{"formula": "the gas-phase reaction SnCl3(OH) → SnCl2(OH) + Cl", "xc": "ωB97M-V//PBE0-D3(BJ)", "bond dissociation enthalpy at 298 K [kJ/mol]": 353.1, "Gibbs energy of reaction at 298 K and 1 bar [kJ/mol]": 313, "Gibbs energy of reaction at 500 K and 1 bar [kJ/mol]": 285, "Gibbs energy of reaction at 700 K and 1 bar [kJ/mol]": 256}
{"formula": "gas-phase reaction GeCl(NMe2)3 → Ge(NMe2)3 + Cl", "xc": "PBE0-D3(BJ)", "bond dissociation enthalpy at 298 K [kJ/mol]": 404.0, "reaction entropy at 298 K and 1 bar [J/(mol K)]": 132}
{"formula": "the gas-phase reaction Sb(iPr)3 → Sb(iPr)2 + iPr", "xc": "PBE0-D3(BJ)", "bond dissociation enthalpy at 298 K [kJ/mol]": 208.3, "reaction entropy at 298 K and 1 bar [J/(mol K)]": 203}
{"formula": "the gas-phase reaction Ti(NMe2)3 → Ti(NMe2)2 + NMe2", "xc": "CCSD(T)//PBE0-D3(BJ)", "remark": "not checked against measurements", "bond dissociation enthalpy at 298 K [kJ/mol]": 368.3}
{"formula": "gas-phase reaction AlMe2Ph → AlMe2 + Ph", "xc": "PBE0-D3(BJ)", "remark": "not checked against measurements", "bond dissociation enthalpy at 298 K [kJ/mol]": 375.2, "reaction entropy at 298 K and 1 bar [J/(mol K)]": 171}
{"formula": "gas-phase reaction InHF2 → InHF + F", "xc": "PBE0-D3(BJ)", "remark": "not checked against measurements", "bond dissociation enthalpy at 298 K [kJ/mol]": 450.2, "reaction entropy at 298 K and 1 bar [J/(mol K)]": 136}
{"formula": "the gas-phase reaction CrCl3 → CrCl2 + Cl", "xc": "CCSD(T)//PBE0-D3(BJ)", "remark": "a large T1 diagnostic", "bond dissociation enthalpy at 298 K [kJ/mol]": 281.4}
{"formula": "gas-phase reaction Mn(acac)2 → Mn(acac) + acac", "case": "acac: acetylacetonato", "xc": "ωB97M-V//PBE0-D3(BJ)", "remark": "not checked against measurements", "bond dissociation enthalpy at 298 K [kJ/mol]": 449.1, "Gibbs energy of reaction at 298 K and 1 bar [kJ/mol]": 388, "Gibbs energy of reaction at 500 K and 1 bar [kJ/mol]": 345, "Gibbs energy of reaction at 700 K and 1 bar [kJ/mol]": 302}
{"formula": "gas-phase reaction BMe2(OMe) → BMe2 + OMe", "xc": "PBE0-D3(BJ)", "remark": "not checked against measurements", "bond dissociation enthalpy at 298 K [kJ/mol]": 543.8, "reaction entropy at 298 K and 1 bar [J/(mol K)]": 178}
{"formula": "gas-phase reaction ReCp(CO)2(PH3) → ReCp(CO)(PH3) + CO", "xc": "PBE0-D3(BJ)", "remark": "not checked against measurements; a ground state's spin is unsure", "bond dissociation enthalpy at 298 K [kJ/mol]": 314.2, "reaction entropy at 298 K and 1 bar [J/(mol K)]": 158}
{"formula": "gas-phase reaction MgHCl → MgCl + H", "xc": "PBE0-D3(BJ)", "remark": "not checked against measurements", "bond dissociation enthalpy at 298 K [kJ/mol]": 271.8, "reaction entropy at 298 K and 1 bar [J/(mol K)]": 109}
{"formula": "the gas-phase reaction Hf(nPr)Cl3 → HfCl3 + nPr", "xc": "CCSD(T)//PBE0-D3(BJ)", "remark": "not checked against measurements", "bond dissociation enthalpy at 298 K [kJ/mol]": 306.4}
{"formula": "gas-phase reaction GeH2(NCMe) → GeH2 + MeCN", "case": "NCMe: acetonitrile", "xc": "r2SCAN-D4//PBE0-D3(BJ)", "remark": "not checked against measurements", "bond dissociation enthalpy at 298 K [kJ/mol]": 82.4}
{"formula": "gas-phase reaction RuF3 → RuF2 + F", "xc": "r2SCAN-D4//PBE0-D3(BJ)", "remark": "not checked against measurements; spin-orbit coupling is treated only roughly", "bond dissociation enthalpy at 298 K [kJ/mol]": 343.7}
{"formula": "gas-phase reaction NI2 → NI + I", "xc": "ωB97M(2)//PBE0-D3(BJ)", "remark": "not checked against measurements", "bond dissociation enthalpy at 298 K [kJ/mol]": 126.6}
{"formula": "the gas-phase reaction Sn(NH2)(NMe2)3 → Sn(NMe2)3 + NH2", "xc": "ωB97M-V//PBE0-D3(BJ)", "remark": "not checked against measurements", "bond dissociation enthalpy at 298 K [kJ/mol]": 297.1, "Gibbs energy of reaction at 298 K and 1 bar [kJ/mol]": 250, "Gibbs energy of reaction at 500 K and 1 bar [kJ/mol]": 218, "Gibbs energy of reaction at 700 K and 1 bar [kJ/mol]": 185}